Calculated properties

GGA-PBEsol gives EuGeN2 (P3m1, #156) (+2% biaxial strain parallel to (0001)) a lattice constant a of 3.542 Å, a unit cell dimension c of 5.754 Å, a mass per unit volume of 6.708 g cm⁻³, a mean nearest-neighbour (NN) spacing of 1.997 Å, a smallest first-neighbour distance of europium of 2.260 Å and a maximum first-shell bond length around europium of 2.470 Å.